DFT results

Formula, Case, Theory, Remark, "Initial-state C 1s core-level shift (CLS) in binding energy vs. pristine bulk, mean over 2 atoms 2.6 Å from the defect centre [eV]", "Initial-state C 1s core-level shift (CLS) in binding energy vs. pristine bulk, mean over 2 atoms 2.9 Å from the defect centre [eV]", C 1s EB(defective) − EB(pristine) in the initial-state picture for an atom 3.4 Å from the defect centre [eV], C 1s EB(defective) − EB(pristine) in the initial-state picture for an atom 3.5 Å from the defect centre [eV], "Initial-state C 1s core-level shift (CLS) in binding energy vs. pristine bulk, mean over 2 atoms 4.0 Å from the defect centre [eV]"
4H-SiC, "defect pair of an O-on-C substitution and a S-on-C substitution (OC–SC), 4H polytype, +2 charge state, C site with 4 Si neighbors at 1.89 Å", r2SCAN, such values missed their lab check, 0.82, 0.90, 0.99, 1.01, 0.70